Calculated properties

compound & symmetry & system & method & remark & result \\
\hline
NaMgSb & P4/nmm & Te substituting for Sb, on 1 of 16 sublattice sites & r2SCAN & - & calculated largest energy gap near the Fermi level 1.480 eV; calculated highest occupied to lowest unoccupied eigenvalue gap 0.000 eV \\
BaPd$_{2}$InAl & Cmme & La substituting for Ba, on 1 of 6 sublattice sites & PET-OMat-S (machine-learned potential) & - & energy of substitution -0.58 eV \\
Nb$_{2}$W$_{2}$MoC$_{5}$ & P3m1 & neutral W vacancy (site 1 of 2), 40-atom host supercell & r2SCAN & - & average outward movement of the atoms coordinating the defect site 0.110 Å; largest host-atom relaxation distance 0.124 Å \\
WCr8 & I4/mmm & (110) surface, 18.2 Å film & r2SCAN & - & average nearest-neighbor distance ⟨d$_{NN}$⟩ 2.423 Å; slab thickness d between the centres of the outermost atoms 16.27 Å; minimum nearest-neighbour distance 2.380 Å \\
Zn$_{3}$Ga$_{2}$Sn$_{3}$N$_{8}$ & P$\bar{4}$ & C substituting for N (next to 1 Ga, 2 Sn and 1 Zn), dopant: C, 6.25% & r2SCAN & - & a 4.692 Å; unit-cell edge length c 9.448 Å; avg. dopant–NN distance (4 neighbors) 2.059 Å; volume change per atom 0.326 % \\
Ga$_{4}$Se$_{3}$S & C2/m & - & MACE-MPA-0+D3(BJ) (machine-learned potential) & - & volume per atom 24.1 Å³/atom \\
MgHg$_{2}$Se$_{3}$ & Imm2 & (010) slab, 12.9 Å thick & PBEsol & - & calculated band-gap energy 0.83 eV \\
BaSr$_{5}$S$_{2}$Te$_{2}$Se$_{2}$ & Pm & - & r2SCAN & - & ΔH$_{f}$ -2.25 eV atom⁻¹ \\
Mg3Pd12Al & P4/mmm & - & mBEEF & - & density of states within about 0.4 eV of the Fermi energy 0.802 states/eV per atom \\
YSc4InN6 & P3m1 & Ti substituting for Sc (site 3 of 4), 1 in 12 & HSE06 & - & calculated largest energy gap near the Fermi level 1.106 eV; calculated highest occupied to lowest unoccupied eigenvalue gap 0.000 eV \\
Ru$_{3}$Ag$_{2}$Cu$_{2}$ & P$\bar{1}$ & - & HSE06 & - & calculated band-gap energy 0.00 eV \\
Pd$_{6}$Cu$_{2}$Ge & P$\bar{6}$2m & neutral Cu-on-Pd antisite defect (13-fold site), supercell size: 27 atoms, reference: pure elements & r²SCAN+D3(BJ) & doubtful: it includes the strain energy of another functional's geometry & E$_{f}$ 0.29 eV \\
CsCaHF$_{2}$ & P4/mmm & - & r2SCAN & - & bulk modulus B$_{0}$ 43 GPa \\
CoCu4 & - & (0001) film, about 10 Å thick ({111} on the underlying cubic axes), with Ag for the outermost Cu & WC & - & density of states within about 0.2 eV of the Fermi energy 0.551 states/eV per atom; spin polarization ratio near the Fermi energy -44.37 %; maximum local spin moment 1.654 μ_B \\
AcZnAsO & P4/nmm & (100) slab, 6.2 Å thick & mTASK & - & electron affinity (EA) 1.63 eV \\
VNi$_{6}$In & P4/mmm & neutral N interstitial, 32-atom host supercell & r2SCAN & - & largest host-atom relaxation distance 0.168 Å \\